When OF2 (space group Imm2, No. 44) is calculated with the Bethe-Salpeter equation for an X-ray absorption spectrum (on r²SCAN's bands), the cross-section at the first peak of the F K edge by the Bethe-Salpeter equation is 5.37 Mb.
We ran the Bethe-Salpeter equation for an X-ray absorption spectrum (on r²SCAN's bands) on NOF3 (space group R3m, No. 160) and found that its cross-section at the first peak of the F K edge by the Bethe-Salpeter equation is 4.48 Mb.